[Boltzmann equation in the hybrid HSE06] Ge2O5Sr (Cmce), temperature: 300: average κ_L at 300 K (HSE06, BTE) = 2.23 W/mK, smallest eigenvalue of κ_lat (HSE06, phonon BTE, T = 300 K) = 1.26 W/mK, max-to-min anisotropy ratio of the phonon thermal conductivity at 300 K from HSE06 BTE calculations = 2.79, average phonon linewidth as a percentage of frequency at 300 K from a BTE calculation at the HSE06 level = 3.99 %, fractional contribution of the wave-like channel to κ_ph at T = 300 K (BTE, HSE06 force constants) = 22.44 %
[Boltzmann equation in the hybrid HSE06] GeP4SiZn2 (I-4), temperature: 300: average κ_L at 300 K (HSE06, BTE) = 30.20 W/mK, smallest eigenvalue of κ_lat (HSE06, phonon BTE, T = 300 K) = 29.70 W/mK, max-to-min anisotropy ratio of the phonon thermal conductivity at 300 K from HSE06 BTE calculations = 1.03, average phonon linewidth as a percentage of frequency at 300 K from a BTE calculation at the HSE06 level = 0.72 %, fractional contribution of the wave-like channel to κ_ph at T = 300 K (BTE, HSE06 force constants) = 0.29 %
[Boltzmann equation in the hybrid HSE06] Cu2ZnSiTeS3 (Cm), temperature: 300: average κ_L at 300 K (HSE06, BTE) = 4.69 W/mK, smallest eigenvalue of κ_lat (HSE06, phonon BTE, T = 300 K) = 4.25 W/mK, max-to-min anisotropy ratio of the phonon thermal conductivity at 300 K from HSE06 BTE calculations = 1.25, average phonon linewidth as a percentage of frequency at 300 K from a BTE calculation at the HSE06 level = 3.24 %, fractional contribution of the wave-like channel to κ_ph at T = 300 K (BTE, HSE06 force constants) = 2.15 %